## substitutional Nb on the S site in freestanding 2H-MoS2 monolayer
dielectric-dependent range-separated hybrid r2SCAN results
favored charge state with the Fermi energy at the gap centre: 0.00 e
highest stable charge state: 1 e
lowest accessible stable charge state q: -1 e

## single W atom adsorbed on a free-standing 2H-WS2 monolayer at +2% biaxial strain
HSE results
remark: a charge is only barely stable
favored charge state with the Fermi energy at the gap centre: 0.00 e
highest stable charge state: 1 e
lowest accessible stable charge state q: -1 e

## an adatom of Co on free-standing monolayer 2H-MoSe2
rev-vdW-DF2 results
favored charge state with the Fermi energy at the gap centre: 0.00 e

## interstitial tungsten embedded within a suspended 2H-phase WSe2 monolayer subjected to 4% equibiaxial tension
rev-vdW-DF2 results
favored charge state with the Fermi energy at the gap centre: 0.00 e

## substitutional NO on the Te site in a freestanding 2H-MoTe2 monolayer
rev-vdW-DF2 results
favored charge state with the Fermi energy at the gap centre: 0.00 e